Computed values

GB diffusion of Mg in the Σ5 (210)[001] symmetric tilt GB of fcc Ir
functional: r²SCAN
remark: this method missed its lab check
migration barrier of the pair of substitutional Mg and a vacancy on Ir sites (along [001]): 2.19 eV
migration barrier of the pair of substitutional Mg and a vacancy on Ir sites (along [1-20]): 2.47 eV
migration barrier of the Mg interstitial or interstitialcy (along [001]): 1.62 eV
migration barrier of the Mg interstitial or interstitialcy (along [1-20]): 2.05 eV

in-plane Mg diffusion at the Ir(111)/TiN(111) coincidence interface (Ti-terminated TiN), 16:13 coincidence cell, rotation angle 13.9°, TiN strained by 0.8% and 0.8%
functional: PBEsol
remark: the same calculation in r2SCAN missed its lab check; an idealized interface; metastable, as the host can rebuild around the defect
migration barrier of the pair of substitutional Mg and a vacancy on Ir sites (along [-101]): 2.73 eV
migration barrier of the pair of substitutional Mg and a vacancy on Ir sites (along [1-21]): 2.73 eV